When Sn2PbSi [P-4m2] is calculated with BLYP, the mean atomic volume is 37 Å³/atom.